Calculated properties

With RPBE//r²SCAN+rVV10, we obtain for the removal of one surface atom as AuCl(g) on Au(100) slab, initially bare, with Cl surface coverage of 0.7 atoms per square nanometre (1.34 nm² cell) (remark: not checked against measurements; an upper bound) a lowest removal energy found among the sites, with any ligands supplied by the surface of 2.22 eV.
Calculations on a N–vacancy defect pair (Nᵢ–V_Al) in monoclinic AlAu [#11] (vacancy on the 2e Al site whose nearest neighbor is Au at 2.61 Å, cell with β = 92°) with r2SCAN (remark: a host atom left its site as it relaxed; may depend on the cell's size; only metastable, as the same atoms are lower as a pair) yield a ΔV_rel, 240-site supercell of 4.6 Å^3, a d_min(defect–Al) of 1.88 Å, a distance from the N defect atom to the center of the vacant site of 3.19 Å and a Q_Bader(N), defect atom of -2.17 e.
Calculations on an N atom (in C2H6N; bonded to 2 C, and to Ge of the surface) of the adsorbed product of the step Ti(NMe2)4 → Ti(NMe2)3* + NMe2* on bare Ge(100) in the p(2×2) buckled-dimer reconstruction (coverage 0.78 per nm²) with PBEsol ΔSCF on r²SCAN+rVV10 geometries (remark: its lab check passed, but had no case like this; the product may have lower forms) yield an EB(N 1s) (adsorbate-free surface E_vac = 0, calibrated to one experimental line) of 402.69 eV.
With PBEsol at r²SCAN's lattice, we obtain for a vacancy–O defect pair (V_Ge–Oᵢ) in zinc-blende Si₀.₅Ge₀.₅ [#216] (an ordered alloy, charge 0, C2v symmetry) a mean bond length d_O–Si from the defect O to its 2 nearest Si atoms (64-atom host supercell, 1×1×1 k-mesh) of 1.698 Å.
With r²SCAN+rVV10, we obtain for C₂H₄ on clean monoclinic HfO₂(001) (coverage 0.95 per nm², intact) (remark: the surface is metastable, as it has a lower form; a bond of the surface opens) an E_slab+ads − E_slab − E_ads,free of -1.24 eV.
With ωB97M-V/C-PCM//B3LYP-D4, we obtain for the H2C2O4-mediated scission of the Al–N bond of the AlN cluster model Al(OH)₂(H₂O)-NHAl(OH)₂(H₂O) in water (3 further explicit waters, etchant at 1 mol/L, a path on which the metal first binds the new group) (remark: this method missed its lab check; the metal has fewer neighbors than in many solids, so may react far more easily than its film; the metal may hold too few waters; ωB97M-V's barriers on metals are below measured ones; forms with a further bridge, which can be much lower, were left out) an overall free-energy barrier ΔG‡ (25 °C, largest climb from the reactants or any earlier minimum) of 70.3 kJ mol⁻¹ and a log10 of the Eyring rate constant per bond (s⁻¹) at 25 °C and 1 M etchant of 0.5.
Calculations on a C atom (in CH3Cl2Si; bonded to 3 H and Si) of reacted SiMeCl3 (split into CH3Cl2Si (on Ti) and Cl (on Ti)) on TiN(100) (clean surface) (coverage 0.86 per nm²) with r²SCAN ΔSCF on r²SCAN+rVV10 geometries (remark: not checked against measurements; other products may be lower; the hole is probably overscreened in this small cell; a charge-transfer final state, so the main line may lie higher) yield a core-level C 1s binding-energy shift (relative to C bonded to 3 H and Si in gaseous SiMeCl3, after adding the adsorbate-free surface's work function) of -3.57 eV and a final-state (screening) part of the C 1s shift (relative to C bonded to 3 H and Si in gaseous SiMeCl3, after adding the adsorbate-free surface's work function) of -1.76 eV.
Calculations on an Y–vacancy defect pair (Y_Zr–V_O) in ordered Hf₀.₅Zr₀.₅O₂ [#7] (polar orthorhombic phase, Hf and Zr in alternate (001) planes, charge 0, spin 1/2, on the O site with 1 Hf and 2 Zr at a mean 2.11 Å, about C1 symmetry, nucleus: Hf with 7 O at 2.04 to 2.27 Å, 3.52 Å from the atom with the most spin) with PBEsol on HSE06 geometries (remark: the isotropic part lacks core polarization) yield an A_iso(¹⁷⁷Hf) of 21.1 MHz and a ¹⁷⁷Hf anisotropic hyperfine parameter b (A∥ = a + 2b) of 0.63 MHz.
Calculations on a freestanding (110) thin film (t = 2.94 nm) of tetragonal MoSi₂ [#139] (13 atomic layers, with 5.6 N atoms/nm² adsorbed in an ordered layer on the top face, 300 K, current along [1-1-1], by projection on atomic spheres) with r2SCAN yield a G_layer/G_total (ballistic, layer 12 from the top, Mo/Si) of 6.2 % and a G_layer/G_total (ballistic, layer 13 from the top, Mo/Si) of 31.3 %.
Calculations on the reaction MoO2I2* → MoOI2* + O* on Mo(110) precovered with 10.7 CO per nm² (1.12 nm² cell) with harmonic transition-state theory on r²SCAN+rVV10//rev-vdW-DF2 (remark: the same calculation in rev-vdW-DF2 missed its lab check on clean surfaces' barriers; the saddle has no imaginary mode on a rigid slab; may be too fast, as any rise to the separated fragments isn't counted) yield a log10 of the reactive sticking probability at 300 °C, assuming no blocking by the layer of 0.0.
Calculations on a Ga atom (bonded to 4 O at 1.81 to 1.90 Å) in amorphous InGaO_x (In/Ga = 1/5) (defect-free, quenched sample 7) with LAK on r²SCAN geometries (remark: such values missed their lab check; a learned potential made the glass) yield a NQCC C_Q for Ga-71 of 15.5 MHz.
With RPBE//rev-vdW-DF2, we obtain for CH₃C(CH₂)OH adsorbed on Al/Cu-terminated η2-CuAl(001) (axes b < c < a) (remark: the same calculation in rev-vdW-DF2 missed its lab check) a chemisorption or physisorption energy (negative if bound) of -0.76 eV and a ΔEf (vs. CH₄(g), H₂O(g), H₂(g)) of 2.96 eV.
Calculations on Mg-doped AlSb (F-43m, 5.4×10²⁰ cm⁻³, 3.12% of Al sites substituted) (periodic array of neutral dopants, at the undoped r2SCAN+rVV10 lattice, no spin-orbit coupling) with HSE06 on r²SCAN geometries (remark: not checked against measurements) yield a penetration of the Fermi level into the valence band of the impurity-free host with as many holes in a uniform negative background of 0.180 eV.
Calculations on CH₂N(CH₂)CH₂CH₂N/Ni₂Al₃(101̄1) (Al-terminated) with rev-vdW-DF2 yield a net Bader charge of the adsorbate of -3.25 e, a ΔΦ upon adsorption (1 adsorbate per 1.21 nm²) of -0.55 eV and a highest harmonic vibrational frequency of the adsorbate of 2983 cm⁻¹.
With optB88-vdW//rev-vdW-DF2, we obtain for cleavage of the ring–SiCl bond in cyclo[C(CH₃)(SiCl)CHCHCHCH]*, giving (MeCp)* and SiCl*, on the (210) face of HfSi terminated by Si (axes b < c < a) (remark: the same calculation in rev-vdW-DF2 missed its lab check; a lower path, on which other bonds change too, may exist) a transition-state energy relative to the adsorbed reactant of 0.62 eV.
With HSE06 on r²SCAN geometries, we obtain for an In atom (bonded to 5 O; 3.26 Å from the defect) at an O vacancy holding one H (charge -1; as H on metal; the missing O was bonded to 1 In and 2 Zn; nearest metals Zn at 1.8 Å, Zn at 2.0 Å, In at 2.1 Å, In at 3.3 Å and Ga at 3.4 Å) in a-InGaZnO (In:Ga:Zn = 3:1:2) (remark: such values missed their lab check, which had only other elements; a learned potential made the glass; it may ionize in a larger cell; metals trap two of the electrons, and in HSE06 such forms are almost never as stable as charge +1) a ¹¹⁵In quadrupolar coupling constant C_Q of -189 MHz.
With RPBE//r²SCAN+rVV10, we obtain for the etch step (*N)2(*NH)Si(NH2) + HI(g) → (*N)2(*NH)SiI + NH3(g) (HI replacing NH2) on β-phase Si₃N₄(0001) with mixed surface termination, 6.0 NH₂ plus 6.0 NH per nm² (1.50 nm² cell) (remark: not checked against measurements; a proton is already shared or passed in the adsorbed state) an adsorption energy before reaction (negative if bound) of -0.78 eV.
Calculations on Rh–(cyclic CH₂CH₂CHCHCH₂CHCHCH) fragment on the Rh(100) surface with rev-vdW-DF2 (remark: this method missed its lab check) yield an E_form (ref. Rh(s), CH₄(g), H₂(g)) of 6.85 eV.
Calculations on SiH3Cl adsorbed on Ru/Si-terminated CsCl-type RuSi(110) precovered with 2.1 tmm per nm² (0.97 nm² cell, tmm: trimethylenemethane) with RPBE//rev-vdW-DF2 (remark: the same calculation in rev-vdW-DF2 missed its lab check on clean surfaces; it may split as it lands) yield a chemisorption or physisorption energy (negative if bound) of -0.84 eV.
Calculations on Zn on Si's site in 3C-SiC [F-43m] (3C polytype, charge 0, spin 1, about C3v symmetry) with HSE06 (remark: such values missed their lab check; not corrected for spin contamination) yield a spin-spin contribution to the zero-field splitting D of 1897 MHz and a magnitude of the spin-spin contribution to the fine-structure parameter E of 0.00 MHz.
Calculations on a Ni dopant on an Al site (Ni_Al) in corundum (Al₂O₃) (charge -1, spin 1, about C3 symmetry, nucleus: Ni with 6 O at 1.98 to 2.07 Å, part of the defect and with the most spin) with HSE06 (remark: not checked against measurements) yield a CQ(⁶¹Ni) of -0.53 MHz.
With B3LYP-D4/C-PCM, we obtain for the third TS in the Si-Ge bond-breaking reaction between HF₂⁻(aq) and the SiGe model cluster SiF₃-Ge(SiH₃)₃ (3 further explicit waters, etchant at 1 mol/L, associative path; at this point: Si-Ge breaks) a Si–Ge distance to the leaving group of 3.399 Å and an imag. freq. (abs. value) of 74 cm⁻¹.
With r2SCAN, we obtain for an O atom (neighbours Ga at 1.90 Å (which has 3 O), In at 2.21 Å (6 O), In at 2.23 Å (5 O), Zn at 2.35 Å (4 O); 2.82 Å from the defect) at an O vacancy holding one H (charge 0; as H on metal; the missing O was bonded to 2 In, 1 Ga and 1 Zn; nearest metals In at 1.9 Å, In at 2.5 Å, Zn at 2.6 Å, Ga at 2.9 Å and Zn at 3.4 Å) in low-density amorphous InGaZnO₄ (4.75 g/cm³) (remark: not checked against measurements; a learned potential made the glass; it may ionize in a larger cell; this form is never the stable one in HSE06) a one-third of the trace of the ¹⁷O hyperfine tensor of -102 MHz, an oxygen-17 principal hyperfine parameter A of smallest magnitude of -91.0 MHz, a ¹⁷O HFC tensor principal value of intermediate magnitude of -91.0 MHz and an oxygen-17 principal hyperfine parameter A of largest magnitude of -125 MHz.
Calculations on monoclinic (P21/c) ZrO2 with La on 3.12% of the cation sites and H on 1.56% of the anion sites (stress-free, one quasi-random Zr31LaO63H cell) with LDA (remark: not checked against measurements) yield a mean optical dielectric constant of 5.30.
Calculations on the reaction AlCl₂* + CuI* → AlCl₂I* + Cu* on Al/Cu-terminated θ-CuAl₂(101) with r²SCAN+rVV10//rev-vdW-DF2 (remark: this method puts whole depositions too far uphill) yield an energy change of the surface reaction, each species adsorbed on its own of 0.06 eV.
With r²SCAN with semicore states, we obtain for an In atom (bonded to 6 O at 2.09 to 2.54 Å) in a-InGaZnO (In:Ga:Zn = 3:1:1) (defect-free, quenched sample 8) (remark: such values missed their lab check, which had only other elements; a learned potential made the glass; the sign means little, as η is near 1) a ¹¹⁵In quadrupolar coupling constant C_Q of 209 MHz.
With PBE0-D3(BJ)//ωB97X-D3(BJ), we obtain for the product complex of the gas-phase ligand exchange Sc(MeCp)3 + Al(CH3)3 → Sc(MeCp)2(CH3) + Al(MeCp)(CH3)2 (singlet) (remark: not checked against measurements) a H_rel (298 K, separated reactants as zero) of -70.6 kJ mol⁻¹.
With r²SCAN on HSE06 geometries, we obtain for a Sn–Cu defect pair (Sn_Si–Cuᵢ) in diamond cubic Si (charge 0, spin 1/2, about C2v symmetry, nucleus: Sn with 4 Si at 2.53 to 2.59 Å and 1 Cu at 2.77 Å, part of the defect, 2.77 Å from the atom with the most spin) (remark: probably depends on the cell's size; the isotropic part lacks core polarization) an a_iso(¹¹⁹Sn) of -259 MHz and an axial component b of the tin-119 hyperfine tensor (A∥ = A_iso + 2b) of -1.71 MHz.
With RPBE//rev-vdW-DF2, we obtain for the reaction RuCl₂(CO)₃* + AlH₂* → RuCl(CO)₃* + AlH₂Cl* on the Al/Ru-terminated RuAl(110) surface an activation barrier from reactants adsorbed at infinite separation of 0.75 eV.
With rev-vdW-DF2, we obtain for α-H elimination from adsorbed CpRu(CO)2(C2H5) to CpRu(CO)2(CHCH3)* + H* on Ru(0001) precovered with 5.0 C₂H₅/nm² (1.59 nm² cell) (remark: this method missed its lab check on clean surfaces' barriers; the layer rearranges into a higher form than its reference, and a lower one may exist; the search may have missed a lower arrangement of the layer) a transition-state energy relative to the adsorbed reactant of 0.59 eV.
Calculations on an F atom (bonded to P; one of 3 alike) of gaseous phosphorus trifluoride (PF3) (isolated molecule) with CCSD(T) with a fixed core hole on r²SCAN+rVV10 geometries yield a F 1s XPS chemical shift referenced to the F atom bonded to H in the free HF molecule of -0.17 eV.
With r2SCAN, we obtain for an O atom (bonded to 1 In, 1 Ga and 1 Zn; to 2 Ga and 1 Zn without the defect; 2.23 Å from the defect) at interstitial H (charge -1; as H on metal; nearest metals Ga at 1.6 Å, Ga at 1.9 Å, Zn at 3.1 Å, In at 3.1 Å and Ga at 3.4 Å) in amorphous In-Ga-Zn oxide (In:Ga:Zn = 2:1:2) (remark: such values missed their lab check; a learned potential made the glass; usually not the lowest form at this charge; includes a lasting rearrangement of the glass) an oxygen-17 quadrupolar coupling C_Q of 5.21 MHz and an EFG asymmetry parameter η of 0.23.